Simulation summary

1. Rh2Pd [#139]: PET-MAD-S 1.6 (machine-learned potential) bulk modulus K 224 GPa
2. copper germanium sulfide [#43], Se at the S position (site 1 of 3), 1 in every 12 substituted: r²SCAN lattice parameter a 7.501 Å, lattice parameter b 22.51 Å, lattice parameter c 10.53 Å, average bond length at the dopant site (4 nearest neighbors) 2.381 Å, ΔV_atom/V_atom 1.433 %
3. ordered Sc3Ga0.25Al0.75 [#123], Mn at the Sc position (site 3 of 5), 1 in every 24 substituted: GGA-PBEsol substitutional energy 0.8 eV
4. Sc2SiGeO7 [#74]: r²SCAN (remark: doubtful: the cell and its end members may not have kept one structure) mixing energy relative to Sc2Si2O7 and Sc2Ge2O7 in the Fd-3m structure 2.129 meV/atom
5. In4Ga2As5Sb [#3], Al at the In position, 1 in every 8 substituted: r²SCAN substitutional energy -0.4 eV
6. Rh2B, (001) film, about 8 Å thick, with Ru for the outermost Rh: GGA-PBEsol electron work function 5.1 eV
7. AlSiCN [P3m1], Bi substituting for Si, 1 in 18: HSE theoretical widest band gap in the vicinity of the Fermi level 2.301 eV, theoretical occupied-unoccupied gap 0.878 eV, net μ_spin per cell 1 μ_B, maximum local spin moment 0.217 μ_B
8. Ca3Ag2Zn7 [#166]: SevenNet-0 (machine-learned potential) Voigt–Reuss–Hill shear modulus 12.68 GPa, Young's modulus (Voigt–Reuss–Hill average) 35.10 GPa, elastic constant C11 67.34 GPa, elastic constant C12 40.87 GPa, elastic constant C13 41.04 GPa, elastic constant C33 73.66 GPa